Calculated properties

We ran r²SCAN on Ga₂GeMgN₄ (I-42m, tetragonal) (remark: signs depend on the cell's orientation) and found that its ionic contribution to the clamped EO tensor element r41 is -0.69 pm/V and its ionic contribution to the clamped EO tensor element r63 is -0.76 pm/V.

When the 197Au Mössbauer spectrum of AuFeLa₄ (C2/c, monoclinic) is calculated with r²SCAN, the Mössbauer quadrupole splitting of gold is -1.47 mm/s, the Au-site V_zz is -12.2 ×10²¹ V/m² and the asymmetry parameter η of the Au EFG tensor is 0.92.

When O replacing N in rock salt NSc (Δμ at the growth limit of lowest defect ΔH_f) is calculated with r²SCAN with HSE06 band edges (remark: further charges may be stable; Its formation energy is below zero at every Fermi level, so either the crystal takes up this defect in bulk, or a competing phase that would limit it isn't listed), the formation energy in the 0 charge state with the Fermi level at the valence band maximum is -0.47 eV.

We ran r²SCAN + SOC on Cr2RhIr (Cmmm) and found that its magnetocrystalline anisotropy constant is 3.14 MJ/m³ and its E_MCA is 0.53 meV per magnetic atom.